Simulation summary

ordered Mg0.25Zn0.75Te (space group No. 215) by SevenNet-l3i5 (machine-learned potential) → energy of mixing from ZnTe and MgTe in the F-43m structure 7.928 meV/atom